Simulation summary

* Ba6Sn2N in P21/c, monoclinic: r2SCAN electron effective mass m* 0.34 m₀